Simulation summary

monoclinic HfO2 (P21/c), Si on O's site, on the 4e site with 3 Hf + 1 O neighbours at a mean 2.19 Å by DD-RSH-CAM (remark: an unsure finite-size correction) -> (4+/6+) thermodynamic transition level above the valence band edge 3.48 eV, (4+/6+) thermodynamic transition level below the conduction band edge 3.30 eV
Mo(110), with half a layer of O in threefold hollows (2×1), C atom (bonded to O and Ru, and to 3 Mo of the surface) of intact adsorbed tricarbonyl(1,3-cyclohexadiene)ruthenium, coverage 0.89 per nm² by r²SCAN ΔSCF on r²SCAN+rVV10 geometries (remark: its lab check passed, but had no case like this; at best metastable, as a reacted form is lower) -> BE(C 1s) relative to the Fermi edge with single-line experimental calibration 284.74 eV
low-density amorphous structure of InGaZnO4 at 4.75 grams per cubic centimetre, O atom (neighbours Zn at 1.90 Å (which has 3 O), Ga at 1.94 Å (4 O), Zn at 1.98 Å (4 O), In at 2.48 Å (6 O)), defect-free, melt-quenched sample 2, broadened by 1 eV, energy scale aligned to the experimental peak of ZnO by r²SCAN with half a core hole (remark: not checked against measurements; a learned potential made the glass) -> O K-edge absorption cross section at the 1st of 3 peaks 1.34 Mb, oxygen K-edge photoabsorption cross section at peak 2 of 3 1.26 Mb, σ_abs at the 3rd of 3 O K-edge peaks 0.42 Mb
As in place of one Ru atom in the top plane of the stepped Ru(10-15) surface by RPBE on rescaled rev-vdW-DF2 geometries (remark: the same calculation in rev-vdW-DF2 missed its lab check on pure metals) -> ΔE_sub (As from AsH3(g) − 3/2 H2(g), Ru to Ru(s)) -2.61 eV, ΔE_seg (this site minus the equivalent site at 3.9 Å depth) -3.06 eV
amorphous SiO2 surface bearing 4.1 OH groups per nm², reaction O-H* + Ru(EtCp)(dmpd) → O-Ru(EtCp)* + Hdmpd (Ru(EtCp)(dmpd) = (2,4-dimethylpentadienyl)(ethylcyclopentadienyl)ruthenium) at a full inhibitor layer of acetic acid (bound by AcOH + OH* → C2H3O2* + H2O; 3.4 per nm²), simulation cell cross-section 1.45 nm² by r²SCAN+rVV10 (remark: not checked against measurements; crowded by its periodic images; from a constrained structure, not a true saddle; one patch of a glass that a learned potential made; the slab has a lower form) -> reaction barrier from the adsorbed state 1.77 eV
magnesia (MgO) (Fm-3m, no. 225), Mg primary knock-on atom (PKA), PKA coordinated by 6 O, 184-atom supercell, 0 K, recoil about 3° off [110] and 43° from the direction to a bonded neighbor, impact parameter 0.1 Å with the Mg atom 3.0 Å ahead, single trajectory, PKA energy 35.7 eV by r²SCAN molecular dynamics -> potential energy increase ΔU with respect to the ideal lattice after 34.86 fs 19.25 eV, potential energy increase ΔU with respect to the ideal lattice after 52.02 fs 21.47 eV
otherwise H-covered Si(001)-2×1, band of the Ge-Cl stretch of Cl bonded to Ge (one mode per cell) at the reacting site after the step SiH3Cl(g) → SiH3* + Cl* (at neighbouring atoms of two dimers in one row (bare Ge and bare Ge)), 2.4 nm² cell by GGA-PBEsol (remark: not checked against measurements; the product may have lower forms; rough, from few k-points) -> per-cell infrared absorption intensity summed over x and y in the surface plane 15 km/mol
Hf0.5Zr0.5O2:Ba (Pca2₁, 3.12% cation-site substitution, 1.56% of O sites vacant for charge balance), film orientation (001), biaxial strain -2%, alloy model: one Zr16Hf15BaO63 SQS, domain state: single, tensor axes: 1 = long axis, 3 = P direction from the fluorite reference by r²SCAN (remark: not checked against measurements) -> e31 -0.97 C m⁻², e32 -1.78 C m⁻², e15 -0.09 C m⁻², e24 0.73 C m⁻²